CsRbK$_{2}$Nb$_{4}$O$_{12}$ (I4/mmm) by r2SCAN (remark: doubtful: the cell and its end members may not have kept one structure) -> ΔE$_{mix}$ vs. P4/mmm RbKNb$_{2}$O$_{6}$ and P4/mmm CsKNb$_{2}$O$_{6}$ 0.974 meV/atom